Computed values

AuAgCuIn<sub>3</sub> intermetallic [No. 12], neutral V<sub>Cu</sub>, vs. pure elements, 36 atoms/cell; DFT-PBEsol; formation enthalpy: 0.19 eV
Mo6PtAg [Pm-3]; DFT-HSE06; DOS near E<sub>F</sub> (about ±0.4 eV): 0.685 states/eV per atom
Ba<sub>2</sub>Zn<sub>2</sub>SeS<sub>3</sub> [No. 6]; DFT-PBEsol; ρ<sub>calc</sub>: 3.853 g cm⁻³; average nearest-neighbor distance: 2.554 Å; unit-cell parameter a: 6.931 Å; b-axis length: 5.179 Å; lattice parameter c: 6.978 Å; ∠(a, c) of the conventional cell: 92.92 °
BaPdTe (barium palladium telluride), (110) film, thickness t ≈ 11 Å (ordered-cell indices); DFT-r2SCAN; E<sub>vac</sub> − E<sub>CBM</sub>: 2.74 eV
Sc<sub>3</sub>Te<sub>2</sub>S<sub>2</sub> [No. 2]; DFT-r2SCAN; unit-cell parameter a: 3.809 Å; b-axis length: 6.617 Å; lattice parameter c: 6.982 Å
Ba2Ag2Cu2Se3S [Cm]; DFT-HSE06; enthalpy of formation: -1.03 eV per atom
La<sub>3</sub>Ag<sub>2</sub>NiGa<sub>2</sub>Sn [No. 38]; SevenNet-l3i5 (machine-learned potential); bulk modulus: 53 GPa
La<sub>4</sub>Ir<sub>2</sub>Rh intermetallic [No. 12], (001) slab, film 12.6 angstroms in thickness; DFT-r2SCAN; DOS near E<sub>F</sub> (about ±0.2 eV): 0.594 states/eV per atom